First-principles data

crystal	space group	theory	result
lanthanum niobate	I41/amd	r²SCAN	per-atom electron population of the occupied O(2p) states 4.8; centroid of the occupied O 2p PDOS (E_VBM = 0) -1.43 eV
Rb3MnH5	I4/mcm	r²SCAN	per-atom electron population of the occupied Rb(4p) states 6.0; centroid of the occupied Rb 4p PDOS (E_VBM = 0) -10.75 eV; per-atom electron population of the occupied Mn(3d) states 5.3; centroid of the occupied Mn 3d PDOS (E_VBM = 0) -2.28 eV; per-atom electron population of the occupied H(1s) states 1.5; centroid of the occupied H 1s PDOS (E_VBM = 0) -1.73 eV
BaFeLi3N3	R-3	r²SCAN	per-atom electron population of the occupied Ba(5p) states 5.9; centroid of the occupied Ba 5p PDOS (E_VBM = 0) -13.01 eV; per-atom electron population of the occupied Fe(3d) states 6.2; centroid of the occupied Fe 3d PDOS (E_VBM = 0) -3.00 eV; per-atom electron population of the occupied N(2p) states 4.5; centroid of the occupied N 2p PDOS (E_VBM = 0) -2.80 eV
ordered InI0.8Cl0.2	I4	r2SCAN+rVV10	per-atom electron population of the occupied In(5s) states 1.9; centroid of the occupied In 5s PDOS (E_VBM = 0) -2.97 eV; per-atom electron population of the occupied In(5p) states 1.0; per-atom electron population of the occupied I(5p) states 5.2; centroid of the occupied I 5p PDOS (E_VBM = 0) -2.35 eV; per-atom electron population of the occupied Cl(3p) states 5.4